Calculated properties

Crystal & Symmetry & Functional & Remark & Mixing energy relative to PbO$_{2}$ and ZrO$_{2}$ in the I41/amd structure [meV atom⁻¹] \\
\hline
Pb$_{3}$ZrO$_{8}$ & C222, #21 & SevenNet-l3i5 (machine-learned potential) & doubtful: the cell and its end members may not have kept one structure & 11.78 \\